compound & space group & case & theory & calculated bandgap [eV] & measured \\
\hline
CsCl-type MgAu(110) slab & - & d_slab = 4.7 Å & PBE & 0.00 & - \\
InF3 & R-3c & - & PBE0@PBE & 6.91 & band gap = 8.2 eV \\
VPt3Se8 & P-3m1, #164 & - & LDA & 0.00 & - \\
manganese distannide(101) slab & I4/mcm, #140 & d_slab = 8.2 Å & r2SCAN & 0.00 & - \\